3C-SiC (F-43m), B$_{\mathrm{Si}}$–v$_{\mathrm{Si}}$ pair, 3C polytype, charge -1, spin 1, about Cs symmetry, nucleus: C with 3 Si at 1.84 to 1.85 Å, 3.4 Å from the atom with the most spin, mean of 2 alike by DD-PBE0 on HSE06 geometries (remark: the ground state is unsure; may be spin-contaminated) => ¹³C isotropic hyperfine parameter a$_{iso}$ 52.2 MHz, axial component b of the carbon-13 hyperfine tensor (A∥ = a + 2b) 28.3 MHz, atomic spin population (Voronoi partitioning) 0.655 electrons
C (Fd-3m), Mo on C's site, charge +1, spin 1/2, about C2v symmetry, nucleus: C with 4 C at 1.52 to 1.55 Å, 3.91 Å from the atom with the most spin, mean of 4 alike by DD-PBE0 on HSE06 geometries => ¹³C isotropic hyperfine parameter a$_{iso}$ 2.25 MHz, axial component b of the carbon-13 hyperfine tensor (A∥ = a + 2b) 0.60 MHz, atomic spin population (Voronoi partitioning) 0.003 electrons